| Formula | Space group | Functional | Result | observed |
|---|---|---|---|---|
| C2RhU2 | I4/mmm, #139 | GGA-PBEsol | lattice parameter a 3.419 Å; lattice constant c 12.32 Å; density ρ 13.91 g/cm^3; mean nearest-neighbour distance 2.173 Å; minimum atomic pair distance r_min 2.111 Å | a = 3.464 Å (filled MoSi2 type) |
| BiLiSr | Pnma, #62 | r²SCAN | lattice parameter a 8.194 Å; unit cell dimension b 4.916 Å; lattice constant c 8.649 Å | - |